We ran r²SCAN ΔSCF on r²SCAN+rVV10 geometries on a Mo atom (in Cl3MoO; bonded to O and 3 Cl, and to Co of the surface) of the adsorbed product of the step MoOCl4 → MoOCl3* + Cl* on adsorbate-free Co (0001) facet (coverage 1.19 per nm²) (remark: not checked against measurements; the product may have lower forms; about the mean of a spin-split line; less sure for a transition metal in a compound) and found that its core-level Mo 3d5/2 binding-energy shift (relative to Mo bonded to O and 4 Cl in gaseous MoOCl4, after adding the adsorbate-free surface's work function) is -6.52 eV, its initial-state part of the Mo 3d5/2 shift (relative to Mo bonded to O and 4 Cl in gaseous MoOCl4, after adding the adsorbate-free surface's work function) is -3.17 eV and its final-state (screening) part of the Mo 3d5/2 shift (relative to Mo bonded to O and 4 Cl in gaseous MoOCl4, after adding the adsorbate-free surface's work function) is -3.35 eV.